Simulation summary

TiV (Pmmn)
functional: r2SCAN
calculated band gap Eg: 0.00 eV

In5ScN6 (Cm)
functional: PBE
mean atomic volume: 16.2 Å3/atom

Nb2VSi6 (C222)
functional: revPBE
density of states N(E) averaged over approximately EF ± 0.2 eV: 0.451 states/eV per atom

BaPbZr2O6 (Pmm2)
functional: PBEsol
hole eff. mass (directional harmonic avg.): 0.702 m_e

Sn3Sb2 (Pn-3m)
functional: PET-OMat-S (machine-learned potential)
mean atomic volume: 36.3 Å3/atom

NaFeO2 (C2/m), +0.5% biaxial strain in the (100) plane
functional: SevenNet-0+D3(BJ) (machine-learned potential)
elastic strain energy: 0.345 meV atom⁻¹
average in-plane normal stress (+ tensile, − compressive): 1.023 GPa

AuScSe2 (P3m1), +1.2% biaxial strain in the (11-20) plane
functional: PBEsol
strain perpendicular to the (11-20) plane: -1.087 %

tetragonal ZrO2
functional: PBE
formation energy: -3.42 eV atom⁻¹
experimental value: ZrO2 (phase not stated): formation enthalpy = -259 kcal/mol (298 K)

InGa2AlO6 (Cm), +1.5% biaxial strain in the (001) plane
functional: PBEsol
distance from indium to the furthest atom in its first coordination sphere: 2.227 Å
strain perpendicular to the (001) plane: -0.916 %

pyrite-type ZnSe2 (Pa-3)
functional: PBEsol
hole eff. mass (directional harmonic avg.): 0.345 m_e

GaAl2P3 (P3m1)
functional: PBEsol
hole eff. mass (directional harmonic avg.): 0.285 m_e

CdAl2SnO6 (P-3m1)
functional: r2SCAN+D3(BJ)
mean atomic volume: 11.5 Å3/atom